Simulation summary

Ti3SnO8 (11-1) (space group P2) was studied in r²SCAN+rVV10, where its surface energy equals 1.41 J/m2.
Within r²SCAN+rVV10, the (10-11) surface of NaSbTe2 (space group R-3m) is found to have a surface energy of 0.37 J/m2.
HgGeS (011) (space group Pmmn) was studied in r²SCAN+rVV10, where its surface energy equals 0.28 J/m2.
Within DFT (r2SCAN), TiVGaN (10-12) (space group P63mc) is found to have a surface energy of 1.96 J/m2.
In3AsS3 (201) (space group Cm) was studied in r²SCAN+rVV10, where its surface energy equals 0.55 J/m2.
The (11-1) surface plane of hedenbergite (CaFeSi2O6) was studied in DFT (r2SCAN), where its surface energy equals 1.11 J/m2.
La2MgIn8 (112) (space group P4/mmm) was studied in DFT (r2SCAN), where its surface energy equals 0.69 J/m2.
Ir3B2 (531) (space group Fdd2) was studied in DFT (r2SCAN), where its surface energy equals 2.30 J/m2.